{"formula": "Al5GaP3As3", "sg": "P31m, trigonal", "xc": "GFN1-xTB (tight binding)", "vL (polycrystal) [km/s]": 5.808, "transverse elastic wave velocity in the polycrystal [km/s]": 3.166, "Debye temperature ΘD from the average sound velocity [K]": 377.1}
{"formula": "wurtzite BN", "case": "(10-10) surface, 6.6 Å thick film", "xc": "HSE06@PBE", "CBM depth below vacuum [eV]": 1.08, "observed": "BN (cubic, F-43m): electron affinity -0.3 eV"}
{"formula": "hcp Pd", "sg": "P63/mmc, hexagonal", "case": "(0001) surface, 9.1 Å thick film", "xc": "r2SCAN", "electronic density of states near the Fermi level (within about 0.2 eV) [states/eV per atom]": 2.055}
{"formula": "Na2ReI6", "sg": "R-3, rhombohedral", "case": "atomically thin sheet, N = 2 layers", "xc": "PBE0@PBE", "CBM depth below vacuum [eV]": 4.14}
{"formula": "Hg2PI", "sg": "R3m", "case": "sheet, 3 layers", "xc": "vdW-DF-cx", "energy of cleavage [J m-2]": 0.37}
{"formula": "TlInBi2", "sg": "Pmma, orthorhombic", "case": "Mg-on-In substitution, doped with 12.5% magnesium", "xc": "r2SCAN", "remark": "doubtful: the cells may differ in a second way, such as a distortion that only some of them made, so their differences needn't come from the stated change", "a-axis lattice constant [angstrom]": 4.896, "lattice constant b [angstrom]": 5.285, "unit-cell parameter c [angstrom]": 9.741, "mean distance between the dopant and its 12 nearest neighbours [angstrom]": 3.373, "ΔV_atom/V_atom [%]": 0.117}
{"formula": "Ga3AsP2", "sg": "Cmc21, orthorhombic", "case": "(100) surface, 17.5 Å thick film", "xc": "HSE06@PBE", "calculated smallest valence-to-conduction band gap at the same k-point [eV]": 2.132}
{"formula": "Mg2Zn3S5", "sg": "R3m", "case": "(11-20) surface, 7.7 Å film", "xc": "PBEsol", "calculated smallest valence-to-conduction band gap at the same k-point [eV]": 2.792}
{"formula": "Cs2PbO3", "sg": "Cmcm", "xc": "PBE+D3", "remark": "doubtful: it includes the strain energy of another functional's geometry", "heat of formation [eV atom⁻¹]": -1.27}
{"formula": "W2MoSi3Ge3", "sg": "C2, monoclinic", "xc": "HSEsol", "remark": "doubtful: it includes the strain energy of another functional's geometry", "excess enthalpy over a mechanical mixture of C222 W2MoSi6 and C222 W2MoGe6 [meV/atom]": 27.80}
{"formula": "Ga2Al3As2SbP2", "sg": "Cm, monoclinic", "xc": "LDA", "calculated bandgap [eV]": 0.82}
{"formula": "Co5Ge2Si3", "sg": "C2/m, monoclinic", "xc": "PET-OMat-S (machine-learned potential)", "wavenumber of the lowest-lying optical phonon at the Brillouin zone centre (negative if imaginary) [cm⁻¹]": 78.99}